Computed values

formula; symmetry; theory; result
lead aluminum oxide PbAl₂O₅; Cmcm, no. 63; r2SCAN; atomic volume 12 Å³/atom
sodium gadolinium indium bromide NaGdIn₂Br₆; C2, no. 5; r2SCAN+rVV10; "hole mass along an axis tilted 3° from [101] 1.7 m0; hole mass along an axis tilted 4° from [101̄] 14 m0; effective mass of holes in the b direction 18 m0"
Fe3Rh12Zn; P4/mmm; r2SCAN; E_form -0.1 eV atom⁻¹
K2AgSnBr6; I4/m; r2SCAN+rVV10; "ħω_p (intraband, unscreened) 2.03 eV; smallest eigenvalue of the unscreened plasma frequency tensor 1.93 eV; position of the lowest plasmon resonance 0.98 eV; interband absorption onset energy 1.56 eV; energy width of the transparent range above the plasmon 0.58 eV; total solar absorptance of an opaque surface 82 %"